With ωB97M-V/SMD//B3LYP-D4, we obtain for the intermediate in the aqueous cleavage of the Si-C bond of Si(OH)3-CF3 (a cluster model of a low-k film, as made or after a plasma) by F⁻ (3 further explicit waters, etchant at 1 mol/L, associative path; at this point: adduct) a Wiberg bond order between the central Si and the leaving C of 0.59, an intrinsic atomic orbital (IAO) charge on the Si center of 1.79 e, a q_IAO(leaving C) of 0.54 e and a Si-F WBO (newly formed bond) of 0.49.